Calculated properties

Sc2Pd (space group Fd-3m, cubic)
functional: G₀W₀@r2SCAN
G0W0 quasiparticle lifetime of electrons 2 eV above the Fermi level: 3.3 fs
electron λ_inel (2 eV, G₀W₀): 0.4 nm
electron λ_inel (5 eV, G₀W₀): 0.1 nm
hot-hole lifetime at 2 eV (G0W0): 3.2 fs
hot-hole inelastic mean free path λ_h at 2 eV from one-shot GW: 0.9 nm

Pd3Bi2S2 (space group C2/m, monoclinic)
functional: G₀W₀@r2SCAN
G0W0 quasiparticle lifetime of electrons 2 eV above the Fermi level: 5.3 fs
electron λ_inel (2 eV, G₀W₀): 1.7 nm
electron λ_inel (5 eV, G₀W₀): 1.74 nm
hot-hole lifetime at 2 eV (G0W0): 9.6 fs
hot-hole inelastic mean free path λ_h at 2 eV from one-shot GW: 1.4 nm

SrCu4As2 (space group R-3m)
functional: G₀W₀@r2SCAN
G0W0 quasiparticle lifetime of electrons 2 eV above the Fermi level: 10.6 fs
electron λ_inel (2 eV, G₀W₀): 6.2 nm
electron λ_inel (5 eV, G₀W₀): 1.9 nm
hot-hole lifetime at 2 eV (G0W0): 9.2 fs
hot-hole inelastic mean free path λ_h at 2 eV from one-shot GW: 2.24 nm

Nb2Ru6B (space group Fm-3m, cubic)
functional: G₀W₀@r2SCAN
G0W0 quasiparticle lifetime of electrons 2 eV above the Fermi level: 11.6 fs
electron λ_inel (2 eV, G₀W₀): 3.2 nm
electron λ_inel (5 eV, G₀W₀): 1.0 nm
hot-hole lifetime at 2 eV (G0W0): 5.6 fs
hot-hole inelastic mean free path λ_h at 2 eV from one-shot GW: 1.8 nm

rock-salt TiC (space group Fm-3m)
functional: G₀W₀@r2SCAN
G0W0 quasiparticle lifetime of electrons 2 eV above the Fermi level: 19.5 fs
electron λ_inel (2 eV, G₀W₀): 10.9 nm
electron λ_inel (5 eV, G₀W₀): 2.2 nm
hot-hole lifetime at 2 eV (G0W0): 16.9 fs
hot-hole inelastic mean free path λ_h at 2 eV from one-shot GW: 9.94 nm

HfIr2 (space group I41/amd, tetragonal)
functional: G₀W₀@r2SCAN
G0W0 quasiparticle lifetime of electrons 2 eV above the Fermi level: 15.92 fs
electron λ_inel (2 eV, G₀W₀): 3.3 nm
electron λ_inel (5 eV, G₀W₀): 1.2 nm
hot-hole lifetime at 2 eV (G0W0): 6.2 fs
hot-hole inelastic mean free path λ_h at 2 eV from one-shot GW: 1.3 nm

Sc2ZnS (space group Cmcm, orthorhombic)
functional: G₀W₀@r2SCAN
G0W0 quasiparticle lifetime of electrons 2 eV above the Fermi level: 2.95 fs
electron λ_inel (2 eV, G₀W₀): 0.7 nm
electron λ_inel (5 eV, G₀W₀): 0.3 nm
hot-hole lifetime at 2 eV (G0W0): 2.0 fs
hot-hole inelastic mean free path λ_h at 2 eV from one-shot GW: 1.0 nm

Mo2SbS2 (space group P21/m, monoclinic)
functional: G₀W₀@r2SCAN
G0W0 quasiparticle lifetime of electrons 2 eV above the Fermi level: 5.8 fs
electron λ_inel (2 eV, G₀W₀): 1.2 nm
electron λ_inel (5 eV, G₀W₀): 0.9 nm
hot-hole lifetime at 2 eV (G0W0): 7.0 fs
hot-hole inelastic mean free path λ_h at 2 eV from one-shot GW: 1.5 nm

NaHf3N4 (space group P63/mmc, hexagonal)
functional: G₀W₀@r2SCAN
G0W0 quasiparticle lifetime of electrons 2 eV above the Fermi level: 4.2 fs
electron λ_inel (2 eV, G₀W₀): 1.9 nm
electron λ_inel (5 eV, G₀W₀): 0.66 nm

TaRu4Ga3 (space group I4/mmm, tetragonal)
functional: G₀W₀@r2SCAN
G0W0 quasiparticle lifetime of electrons 2 eV above the Fermi level: 11.4 fs
electron λ_inel (2 eV, G₀W₀): 2.8 nm
electron λ_inel (5 eV, G₀W₀): 1.9 nm
hot-hole lifetime at 2 eV (G0W0): 4.7 fs
hot-hole inelastic mean free path λ_h at 2 eV from one-shot GW: 1.1 nm

Y4IrCd (space group F-43m, cubic)
functional: G₀W₀@r2SCAN
G0W0 quasiparticle lifetime of electrons 2 eV above the Fermi level: 4.15 fs
electron λ_inel (2 eV, G₀W₀): 0.4 nm
electron λ_inel (5 eV, G₀W₀): 0.1 nm
hot-hole lifetime at 2 eV (G0W0): 3.6 fs
hot-hole inelastic mean free path λ_h at 2 eV from one-shot GW: 0.6 nm

ε-Ag3Sn (space group Pmmn, orthorhombic)
functional: G₀W₀@r2SCAN
G0W0 quasiparticle lifetime of electrons 2 eV above the Fermi level: 16.2 fs
electron λ_inel (2 eV, G₀W₀): 15.5 nm
electron λ_inel (5 eV, G₀W₀): 3.5 nm
hot-hole lifetime at 2 eV (G0W0): 13.7 fs
hot-hole inelastic mean free path λ_h at 2 eV from one-shot GW: 12.3 nm